Calculated properties

crystal; symmetry; theory; remark; result
CrB-type YSi; Cmcm; r2SCAN meta-GGA; -; "400–700 nm absorption cross section per volume of a sphere in water in the small-particle limit 12 μm²/μm³; 700–1350 nm absorption cross section per volume of a sphere in water in the small-particle limit 7.4 μm²/μm³"
Cs2RbCdF6; Fm-3m; r2SCAN meta-GGA; -; "wavelength of the reflectance dip 740 nm; dip reflectance 2 %"
ScPdCuAu; I-4m2; r2SCAN meta-GGA; -; DOS(E_F) (with SOC) 0.39 per eV per atom
Ta3Ir4Ga; Pmmm; r2SCAN meta-GGA; -; E_f -0.59 eV atom⁻¹
K5BaI6; C2/m; r²SCAN+rVV10; -; ρλ product along the least favorable axis 59.3 ×10⁻¹⁶ Ω m²
rhombohedral Hf₂RuAl₃; R-3m; r2SCAN meta-GGA; -; "intensity reflection coefficient at 450 nm 47 %; intensity reflection coefficient at 550 nm 52 %; intensity reflection coefficient at 633 nm 56 %; intensity reflection coefficient at 650 nm 57 %"
triclinic C₁₆H₁₀CdN₄O₄S₂; P-1; r²SCAN+rVV10 shifted to the HSE06 gap; -; "n(0) 1.91; electronic part of the relative permittivity (ε_el) 3.66; n(589 nm) 2.00; Δn(λ → ∞) 0.543; birefringence at 589 nm 0.649; Abbe coefficient 14"
monoclinic C₁₄H₁₈; P2₁/c; r²SCAN+rVV10; -; "hole eff. mass (b direction) 4.7 m_0; hole effective mass at 8° from the a* axis 5.1 m_0; effective mass of holes at 8° to the c-axis 18 m_0"
rhombohedral Ho₆BiO₁₂; R-3; HSE06 hybrid DFT; 4f levels left out; calculated band gap in one spin channel 3.88 eV
monoclinic RuO₄; C2/c; r²SCAN+rVV10; -; "hole eff. mass (b direction) 4.3 m_0; hole effective mass m_h* at 12° from the (001) normal 5.0 m_0; m_h at 12° to [100] 7.0 m_0"
rhombohedral Sc₄MgRhGa₂; R-3m; r2SCAN meta-GGA; -; "⟨q_Bader⟩(Sc) 1.40 e; ⟨q_Bader⟩(Mg) 1.22 e; ⟨q_Bader⟩(Rh) -2.19 e; ⟨q_Bader⟩(Ga) -2.32 e"
rhombohedral Y₈PtSe₃S₄; R-3m; HSE06 hybrid DFT; -; calculated energy band gap 0.00 eV
rhombohedral KCr(CO₃)₂; R-3; r²SCAN+U; -; in-plane (ab) electron effective mass 2.8 m_0
triclinic Cu₂ZnO₄; P-1; r2SCAN meta-GGA; -; m_e* 1.40 m_0
tetragonal Rb₂HgPdBr₆; I4/mmm; r²SCAN+rVV10 shifted to the HSE06 gap; -; "n(0) 2.47; electronic part of the relative permittivity (ε_el) 6.12; n(589 nm) 2.86; Δn(λ → ∞) 0.441; birefringence at 589 nm 1.380; direct absorption onset at α = 1 μm⁻¹ 1.74 eV"
monoclinic Ni₄IrCu; C2/m; r2SCAN meta-GGA; -; E_f 0.03 eV atom⁻¹